Simulation summary

crystal & symmetry & system & method & vacuum work function [eV] \\
\hline
LaIr$_2$GaGe (100) & No. 129 & thickness t = 10.5 Å & rev-vdW-DF2 & 3.99 \\